First-principles data

rhombohedral SrSnZr2O6 [R3]; SCAN; average electron effective mass: 2.14 m0
tetragonal SnSiSe [P4/nmm]; PET-OMAD-S (machine-learned potential); lowest zone-centre optic mode frequency (negative when imaginary): -89.27 cm-1